Relaxed structures from a DFT study of the reaction O-W(NtBu)2(NMe2)* + O3 → O-W(NtBu)2(NMeCH2-OOOH)* (oxidant's insertion; following O-H* + W(NtBu)2(NMe2)2 → O-W(NtBu)2(NMe2)* + HNMe2; the grafted W is bonded to one O of the surface) on α-cristobalite SiO2(101) with 4.9 single silanols per nm²

They can include metastable forms and reference structures, such as a clean host or a free molecule. Learned potentials proposed many of the starting structures, and made any amorphous part.

A slab (C10H39N3O67Si32W), relaxed in r2SCAN+rVV10 with the first 40 atoms held:
152
Lattice="12.8567 0 0 -2.0524 12.6918 0 0 0 27.5" pbc="T T F"
H 7.08 2.814 6
H 3.353 5.987 6
H -0.375 9.16 6
H 8.755 12.333 6
H 1.73 0.184 6.474
H 10.859 3.357 6.474
H 7.132 6.53 6.474
H 3.405 9.703 6.474
O 5.86 1.102 7.332
O 2.133 4.275 7.332
O 11.262 7.448 7.332
O 7.535 10.621 7.332
Si 6.589 2.542 7.355
Si 2.862 5.715 7.355
Si -0.866 8.888 7.355
Si 8.264 12.061 7.355
Si 2.254 0.294 7.843
O 9.266 0.518 7.774
Si 11.383 3.467 7.843
O 5.539 3.691 7.774
Si 7.656 6.64 7.843
O 1.812 6.864 7.774
Si 3.929 9.813 7.843
O 10.942 10.037 7.774
O 0 2.816 7.898
O 9.129 5.989 7.898
O 5.402 9.162 7.898
O 1.675 12.335 7.898
Si 5.232 0.017 8.345
O 2.383 1.84 8.29
Si 1.505 3.19 8.345
O 11.512 5.013 8.29
Si 10.634 6.363 8.345
O 7.785 8.186 8.29
Si 6.907 9.536 8.345
O 4.058 11.358 8.29
O 7.806 2.577 8.414
O 4.078 5.75 8.414
O 0.351 8.923 8.414
O 9.48 12.096 8.414
Si 10.777 11.239 8.847
Si 9.108 1.72 8.855
O 10.408 2.677 8.863
Si 5.377 4.892 8.854
O 6.68 5.847 8.864
Si 1.649 8.065 8.854
O 2.954 9.017 8.865
O -0.774 12.19 8.865
O 5.238 0.649 9.834
O 1.527 3.833 9.82
O 10.659 7.002 9.825
O 6.939 10.163 9.83
O 10.543 10.663 10.334
O 8.94 1.156 10.36
O 5.19 4.319 10.355
O 1.445 7.494 10.352
O 0.128 2.107 11.225
O 9.229 5.283 11.205
O 5.478 8.474 11.212
O 1.776 11.642 11.233
Si 4.606 0.374 11.296
Si 0.875 3.546 11.261
Si 9.995 6.709 11.259
Si 6.265 9.891 11.266
O -0.171 4.728 11.611
O 8.943 7.88 11.622
O 5.25 11.091 11.615
O 3.59 1.567 11.691
Si 9.419 1.343 11.898
Si 5.667 4.511 11.891
Si 1.92 7.672 11.89
Si 11.062 10.823 11.857
O -0.325 10.179 11.996
O 10.897 0.745 12.142
O 7.144 3.908 12.129
O 3.397 7.056 12.105
O 9.521 2.904 12.31
O 5.781 6.076 12.284
Si 4.937 7.448 12.349
O 2.041 9.227 12.311
Si 1.195 10.605 12.337
O -1.66 12.375 12.282
O 5.785 0.368 12.402
Si 12.453 1.085 12.376
O 2.041 3.586 12.373
Si 8.69 4.282 12.368
O 11.15 6.728 12.39
O 7.419 9.876 12.402
Si -0.388 5.861 12.749
Si 8.753 9.034 12.74
O 8.369 0.548 12.828
Si 3.348 2.729 12.8
O 4.63 3.722 12.845
O 0.883 6.858 12.83
O 10.022 10.017 12.794
Si 5.065 12.219 12.769
O -0.149 1.788 13.828
O 8.905 5.025 13.811
O 5.111 8.165 13.808
O 1.329 11.324 13.767
H 0.774 1.795 14.126
O 2.94 2.135 14.246
H 9.804 4.968 14.163
O -0.733 5.146 14.173
H 8.707 7.375 14.24
H 6.012 8.203 14.152
O 8.461 8.309 14.188
H 4.673 10.587 14.238
O 4.92 11.519 14.224
H -0.382 4.259 14.31
H 3.519 1.536 14.788
H 6.715 1.404 15.013
H 5.536 2.727 15.087
H 3.007 7.877 15.276
O 11.082 10.037 15.622
W 1.532 11.571 15.647
C 6.168 2.067 15.683
O 9.808 10.721 15.711
H 8.672 9.251 15.816
N 4.356 0.455 15.975
H 0.208 0.279 16.053
H 4.875 9.381 16.128
H 6.894 2.685 16.216
H 1.525 7.674 16.228
C 2.606 7.816 16.288
N 2.322 10.203 16.392
O 8.947 9.903 16.493
N -0.233 11.664 16.467
H 1.701 1.062 16.613
C 1.058 0.192 16.734
C 5.342 1.254 16.686
C -0.961 10.447 16.721
H 3.045 6.945 16.781
H -0.26 9.619 16.842
H 4.759 12.373 16.827
H 3.9 2.84 17.035
C 2.942 9.092 17.069
C 4.459 9.288 17.131
C 6.267 0.349 17.496
C 4.572 2.202 17.613
H 4.924 8.426 17.615
H -1.6 10.54 17.606
H 4.713 10.184 17.696
H 0.671 0.175 17.759
H 6.988 0.948 18.057
H 5.268 2.84 18.161
H 3.636 12.438 18.2
H 3.98 1.632 18.332
H 1.294 8.859 18.467
C 2.374 9.014 18.49
H 2.828 8.181 19.03
H 2.58 9.937 19.034

A slab (C10H39N3O67Si32W), relaxed in r2SCAN+rVV10 with the first 40 atoms held:
152
Lattice="12.8567 0 0 -2.0524 12.6918 0 0 0 27.5" pbc="T T F"
H 7.08 2.814 6
H 3.353 5.987 6
H -0.375 9.16 6
H 8.755 12.333 6
H 1.73 0.184 6.474
H 10.859 3.357 6.474
H 7.132 6.53 6.474
H 3.405 9.703 6.474
O 5.86 1.102 7.332
O 2.133 4.275 7.332
O 11.262 7.448 7.332
O 7.535 10.621 7.332
Si 6.589 2.542 7.355
Si 2.862 5.715 7.355
Si -0.866 8.888 7.355
Si 8.264 12.061 7.355
Si 2.254 0.294 7.843
O 9.266 0.518 7.774
Si 11.383 3.467 7.843
O 5.539 3.691 7.774
Si 7.656 6.64 7.843
O 1.812 6.864 7.774
Si 3.929 9.813 7.843
O 10.942 10.037 7.774
O 0 2.816 7.898
O 9.129 5.989 7.898
O 5.402 9.162 7.898
O 1.675 12.335 7.898
Si 5.232 0.017 8.345
O 2.383 1.84 8.29
Si 1.505 3.19 8.345
O 11.512 5.013 8.29
Si 10.634 6.363 8.345
O 7.785 8.186 8.29
Si 6.907 9.536 8.345
O 4.058 11.358 8.29
O 7.806 2.577 8.414
O 4.078 5.75 8.414
O 0.351 8.923 8.414
O 9.48 12.096 8.414
Si 9.098 1.717 8.847
Si 5.383 4.894 8.849
Si 10.773 11.237 8.85
O 10.409 2.665 8.867
O 6.682 5.85 8.864
Si 1.651 8.068 8.857
O 2.956 9.019 8.863
O -0.776 12.189 8.867
O 5.261 0.658 9.832
O 10.69 7.005 9.822
O 6.976 10.182 9.816
O 1.507 3.764 9.858
O 8.82 1.136 10.322
O 10.528 10.648 10.333
O 5.22 4.328 10.354
O 1.477 7.524 10.372
O 9.393 5.219 11.221
O 5.577 8.436 11.177
O 1.808 11.639 11.197
Si 4.66 0.355 11.299
Si 10.078 6.684 11.275
Si 6.33 9.868 11.25
Si 0.942 3.528 11.353
O 0.189 2.105 11.461
O 8.988 7.817 11.645
O 5.274 11.028 11.606
O 3.66 1.546 11.742
O -0.063 4.737 11.722
O 10.888 0.575 11.811
Si 9.423 1.247 11.817
Si 11.07 10.786 11.848
Si 5.78 4.517 11.863
Si 1.988 7.714 11.9
O -0.302 10.159 11.937
O 7.259 3.912 12.049
O 3.47 7.106 12.093
O 9.592 2.792 12.265
Si 8.814 4.2 12.348
O 5.856 6.072 12.289
Si 5.022 7.45 12.34
O 2.079 9.27 12.342
Si 1.198 10.626 12.306
O -1.671 12.323 12.321
O 5.836 0.315 12.405
Si 12.339 0.981 12.399
O 2.169 3.592 12.412
O 11.244 6.752 12.391
O 7.494 9.87 12.372
O 8.427 0.458 12.817
Si 3.491 2.748 12.808
O 4.784 3.708 12.838
Si -0.299 5.909 12.818
Si 8.787 8.98 12.755
O 10.086 9.943 12.825
Si 5.107 12.146 12.767
O 0.979 6.901 12.865
O 1.232 11.421 13.707
O 9.012 4.887 13.815
O 5.217 8.189 13.786
O 12.101 1.458 13.912
H 6.118 8.186 14.138
H 9.903 4.826 14.188
O 8.428 8.3 14.193
H 4.856 10.456 14.193
O 4.937 11.418 14.205
O 3.193 2.231 14.319
O -0.656 5.299 14.276
H 8.756 7.405 14.336
H -0.131 1.986 14.438
H -0.054 4.652 14.679
H 3.764 1.61 14.86
H 6.85 1.167 15.041
H 1.848 2.791 14.974
O 0.942 3.132 15.245
H -1.336 10.823 15.18
H 5.856 2.606 15.331
H 1.157 7.886 15.49
H 10.391 12.123 15.533
W 1.244 11.8 15.571
C 6.42 1.803 15.812
H 3.556 8.608 15.815
C -1.61 11.571 15.93
N 4.411 0.435 15.993
N -0.492 12.487 16.175
H 7.24 2.253 16.374
N 1.603 10.328 16.429
C 0.99 8.007 16.561
H 4.701 11.904 16.627
C 5.528 0.983 16.749
O 0.934 2.95 16.673
H -0.059 8.261 16.721
H 10.956 11.045 16.848
C 3.369 8.74 16.881
O 0.311 1.705 16.984
H 1.196 7.054 17.052
C 1.902 9.105 17.125
C 1.321 0.709 17.249
H 4.026 9.525 17.257
H 4.308 2.671 17.382
H 3.613 7.805 17.391
C 4.279 12.549 17.396
H 2.236 1.223 17.532
C 4.941 1.901 17.829
H 7.145 0.274 17.993
H 3.636 11.953 18.047
H 0.896 0.177 18.114
H 5.747 2.395 18.375
H 4.347 1.324 18.54
C 1.636 9.302 18.619
H 0.595 9.584 18.785
H 2.277 10.089 19.021
H 1.837 8.378 19.164
